DFT results

Mo3Nb4W2 in P-3m1, #164 | TPSS | density of states within about 0.2 eV of the Fermi level 0.528 states/eV per atom
Ta2MoVC4 in Pmm2 | HISS | density of states within about 0.2 eV of the Fermi level 0.437 states/eV per atom
AgO2Pd in Pmmm, #47, biaxially strained by -2% in the (001) plane | DFT (PBEsol) | density of states within about 0.2 eV of the Fermi level 0.465 states/eV per atom | mean Fermi velocity 3.190 10⁵ m/s | energy relative to the unstrained cell 4.833 meV/atom | mean in-plane stress, positive in tension -2.808 GPa
Ag5Ti in P4/mmm, #123, lattice fixed to that of ZrAg5 | DFT-LDA | density of states within about 0.2 eV of the Fermi level 0.758 states/eV per atom | largest spin moment on one atom 0.000 μB
ordered Ta0.5Nb0.5Mo in P4/mmm, #123 | rSCAN | density of states within about 0.2 eV of the Fermi level 0.623 states/eV per atom | mean Fermi velocity 6.947 10⁵ m/s
CGa2Hf4N in P-3m1, #164 | optB88-vdW (remark: doubtful: the average over energy may be far from the value at the Fermi level itself, and can even change the other way) | density of states within about 0.2 eV of the Fermi level 0.336 states/eV per atom
Cu4ErZn in F-43m, #216 | DFT-LDA | density of states within about 0.2 eV of the Fermi level 3.108 states/eV per atom | spin polarisation near the Fermi level -84.26 % | largest spin moment on one atom 2.499 μB
La2NO3Pt2 in Fmmm, #69 | DFT (PBEsol) | density of states within about 0.2 eV of the Fermi level 0.301 states/eV per atom | shear modulus (Hill average) 55.07 GPa | Young's modulus (Hill average) 148.3 GPa | Poisson's ratio (Hill average) 0.346 | longitudinal speed of sound in a polycrystal 4.684 km/s | transverse speed of sound in a polycrystal 2.271 km/s
CuMoZr2 in Fm-3m, #225 | optB88-vdW | density of states within about 0.2 eV of the Fermi level 0.737 states/eV per atom | mean Fermi velocity 4.158 10⁵ m/s
fluorite-type In2Pt, biaxially strained by -1.2% in the (111) plane | DFT-LDA | density of states within about 0.2 eV of the Fermi level 0.366 states/eV per atom | mean Fermi velocity 11.66 10⁵ m/s | energy relative to the unstrained cell 2.612 meV/atom | mean in-plane stress, positive in tension -1.704 GPa
GaSrZn2 in R-3m, #166 | HISS | density of states within about 0.2 eV of the Fermi level 0.417 states/eV per atom | mean Fermi velocity 7.222 10⁵ m/s | shear modulus (Hill average) 23.09 GPa | Young's modulus (Hill average) 58.71 GPa | Poisson's ratio (Hill average) 0.272 | longitudinal speed of sound in a polycrystal 3.796 km/s
Nb4GaSi in I422 | BEEF-vdW | density of states within about 0.2 eV of the Fermi level 0.696 states/eV per atom
Ta4GaSi in I422 | r2SCAN meta-GGA | density of states within about 0.2 eV of the Fermi level 0.497 states/eV per atom | Drude plasma energy (mean over directions) 3.670 eV | Drude plasma energy (in the basal plane) 2.607 eV | Drude plasma energy (along c) 5.178 eV | resistivity times mean free path, ρλ (mean over directions) 16.09 10⁻¹⁶ Ω m² | resistivity times mean free path, ρλ (in the basal plane) 28.56 10⁻¹⁶ Ω m²
HfCoNiSi3 in R3m, at 8 GPa | r2SCAN meta-GGA | density of states within about 0.2 eV of the Fermi level 0.311 states/eV per atom
SrRh2As2 in I4/mmm | DFT (PBEsol) | density of states within about 0.2 eV of the Fermi level 0.630 states/eV per atom
Ge2NY4 in I4/mmm, #139 | DFT (PBEsol) | density of states within about 0.2 eV of the Fermi level 0.717 states/eV per atom | shear modulus (Hill average) 49.73 GPa | Young's modulus (Hill average) 125.7 GPa | elastic constant C11 191.0 GPa | elastic constant C12 28.13 GPa | elastic constant C13 50.13 GPa